First-principles data

diffusion of the pair of substitutional Si and a vacancy on Ti sites along the Σ5 (310)[001] symmetric tilt grain boundary in rock-salt TiN; GGA-PBEsol (remark: not checked against measurements); migration barrier (along [001]) 3.09 eV; migration barrier (along [1-30]) 3.15 eV; migration barrier in the easiest direction minus the bulk's -0.88 eV; migration barrier in the easiest direction minus the bulk's, plus the segregation energy -1.75 eV
quartz-type GeO2, interstitial F (F(i)) diffusion, path: the lowest for long-range travel along one line, charge +1; r²SCAN (remark: not checked against measurements); migration barrier 1.02 eV
diffusion of the Co vacancy along the coincidence interface of Si-terminated CoSi2(111) with N-terminated wurtzite AlN(000-1), coincidence-site match of 9:13 surface cells, θ = 13.9°, AlN strain 0.7%, 0.7%; RPBE (remark: the same calculation in r2SCAN missed its lab check; an idealized interface); migration barrier (along [1-21]) 1.99 eV; migration barrier in the easiest direction minus the bulk's -0.33 eV
cubic AlOs in Pm-3m, cubic, vanadium diffusing by the vacancy mechanism, substitutional on the Al site, paired with V_Al; r²SCAN (remark: not checked against measurements; a lower, disordered structure isn't counted; activation energies built on it missed their lab check); migration barrier (in all three dimensions) 4.90 eV; top of the highest hop in which the guest moves (above the lowest guest-vacancy pair) 4.90 eV
fluorite CaF2, vacancy-mediated Ti diffusion on the Ca sublattice, path: the lowest for long-range travel, charge 0; HSE (remark: not checked against measurements); migration barrier 1.65 eV
hexagonal AlTa2C in P63/mmc, hexagonal, interstitial Sb (Sb(i)) diffusion; r²SCAN (remark: not checked against measurements); migration barrier (within the (001) plane) 1.17 eV; upper bound on the migration barrier (in all three dimensions) 8.71 eV; solution energy at the highest saddle (against bulk Sb) 4.53 eV
cubic AlSc in Pm-3m, cubic, Ta diffusing by the vacancy mechanism, substitutional on the Al site, paired with V_Al; RPBE on r2SCAN geometries (remark: not checked against measurements; the whole cell distorts, so it may depend on the cell's size; an upper bound; activation energies built on it missed their lab check); migration barrier (in all three dimensions) 2.55 eV; top of the highest hop in which the guest moves (above the lowest guest-vacancy pair) 2.10 eV
orthorhombic Mo2C in Pbcn, orthorhombic, interstitial Ir (Ir(i)) diffusion, a < c < b; optB86b-vdW on r2SCAN geometries (remark: not checked against measurements; a lower, disordered structure isn't counted); migration barrier (along [001]) 0.72 eV; migration barrier (in all three dimensions) 1.59 eV; solution energy at the highest saddle (against bulk Ir) 6.19 eV
cubic AlRh in Pm-3m, cubic, Ru diffusing by the vacancy mechanism, starting from an Ru_Al–V_Al pair, whose minimum-energy arrangement puts Ru on the Rh sublattice; PBEsol on r2SCAN geometries (remark: not checked against measurements; an upper bound; activation energies built on it missed their lab check); migration barrier (in all three dimensions) 2.49 eV; top of the highest hop in which the guest moves (above the lowest guest-vacancy pair) 2.03 eV
ZrSiO4 in I41/amd, F migration by the vacancy mechanism, path: the lowest for long-range travel, on O's site, paired with a vacancy of O, charge +1; r²SCAN (remark: not checked against measurements); migration barrier 4.09 eV
orthorhombic Ni2Si in Pnma, orthorhombic, interstitial In (In(i)) diffusion, cell setting with b < a < c; RPBE on r2SCAN geometries (remark: not checked against measurements); migration barrier (along [010]) 1.58 eV; migration barrier (in all three dimensions) 1.75 eV; solution energy at the highest saddle (against bulk In) 6.31 eV
diffusion of the pair of substitutional B and a vacancy on Si sites along the Σ5 (310)[001] symmetric tilt grain boundary in fluorite NiSi2; GGA-PBEsol (remark: not checked against measurements; a path might leave an antisite behind; a lower path may exist); migration barrier (along [1-30]) 1.72 eV
ZrSi2 in Cmcm, Pd migration by the vacancy mechanism, on Si's site, paired with a vacancy of Si, axes c < a < b; PBEsol on r2SCAN geometries (remark: not checked against measurements; activation energies built on it missed their lab check); migration barrier (within the (010) plane) 1.46 eV; upper bound on the migration barrier (in all three dimensions) 2.37 eV; top of the highest hop in which the guest moves (above the lowest guest-vacancy pair) 1.46 eV
diffusion of the O vacancy along the Σ3 (112)[1-10] symmetric tilt grain boundary in rock-salt MgO, defect charge +2; HSE (remark: the same calculation in r2SCAN missed its lab check; no finite-size charge correction); migration barrier (along [1-10]) 1.48 eV; migration barrier (along [11-1]) 1.50 eV; migration barrier in the easiest direction minus the bulk's -0.69 eV
diffusion of the interstitial O along the (103)[010] symmetric tilt grain boundary in C11b WSi2; r²SCAN (remark: not checked against measurements); migration barrier (along [010]) 0.66 eV; migration barrier (along [-301]) 2.09 eV; migration barrier in the easiest direction minus the bulk's -0.29 eV; migration barrier in the easiest direction minus the bulk's, plus the segregation energy -1.74 eV
hexagonal AlTi2N in P63/mmc, hexagonal, interstitial Mg (Mg(i)) diffusion; RPBE on r2SCAN geometries (remark: not checked against measurements; a structure wasn't relaxed in its final electronic state); migration barrier (within the (001) plane) 0.36 eV; upper bound on the migration barrier (in all three dimensions) 7.10 eV; solution energy at the highest saddle (against bulk Mg) 3.52 eV
IrAl in Pm-3m, Cr migration by the vacancy mechanism, on Ir's site, paired with a vacancy of Ir; PBEsol on r2SCAN geometries (remark: not checked against measurements; an upper bound; activation energies built on it missed their lab check); migration barrier (in all three dimensions) 4.64 eV; top of the highest hop in which the guest moves (above the lowest guest-vacancy pair) 2.83 eV
cubic W in Pm-3n, cubic, Ca diffusing by the vacancy mechanism, substitutional on the W site, paired with V_W; PBEsol on r2SCAN geometries (remark: not checked against measurements); migration barrier (along [010]) 4.03 eV; upper bound on the migration barrier (in all three dimensions) 4.60 eV; top of the highest hop in which the guest moves (above the lowest guest-vacancy pair) 3.69 eV; solute-vacancy binding energy (positive if they attract) 2.00 eV
trigonal Ta2C in P-3m1, trigonal, Be diffusing by the vacancy mechanism, substitutional on the Ta site, paired with V_Ta; r²SCAN (remark: not checked against measurements; activation energies built on it missed their lab check); migration barrier (within the (001) plane) 3.39 eV; upper bound on the migration barrier (in all three dimensions) 5.26 eV; top of the highest hop in which the guest moves (above the lowest guest-vacancy pair) 1.34 eV
cubic CoSi2 in Fm-3m, cubic, La diffusing by the vacancy mechanism, substitutional on the Si site, paired with V_Si; r²SCAN (remark: not checked against measurements; a structure wasn't relaxed in its final electronic state; an upper bound; activation energies built on it missed their lab check); migration barrier (in all three dimensions) 3.96 eV
cubic TiC in Fm-3m, cubic, Na diffusing by the vacancy mechanism, substitutional on the Ti site, paired with V_Ti; RPBE on r2SCAN geometries (remark: not checked against measurements; a lower path may be missing; activation energies built on it missed their lab check); migration barrier (in all three dimensions) 4.19 eV; top of the highest hop in which the guest moves (above the lowest guest-vacancy pair) 4.19 eV
hexagonal Ti3SiC2 in P63/mmc, hexagonal, Sc diffusing by the vacancy mechanism, substitutional on the Si site, paired with V_Si; PBEsol on r2SCAN geometries (remark: not checked against measurements; activation energies built on it missed their lab check); migration barrier (within the (001) plane) 0.96 eV; top of the highest hop in which the guest moves (above the lowest guest-vacancy pair) 0.87 eV
Ru2Al3 in I4/mmm, Au migration by the vacancy mechanism, starting from Au on Al's site and a vacancy of Al, whose lowest pair has Au moved to Ru's site; optB86b-vdW on r2SCAN geometries (remark: not checked against measurements; an upper bound; activation energies built on it missed their lab check); migration barrier (within the (001) plane) 1.09 eV; upper bound on the migration barrier (in all three dimensions) 2.41 eV; top of the highest hop in which the guest moves (above the lowest guest-vacancy pair) 0.17 eV
Ti2AlC in P63/mmc, V migration by the interstitial mechanism; RPBE on r2SCAN geometries (remark: not checked against measurements); migration barrier (within the (001) plane) 0.42 eV; upper bound on the migration barrier (in all three dimensions) 4.80 eV; solution energy at the highest saddle (against bulk V) 2.53 eV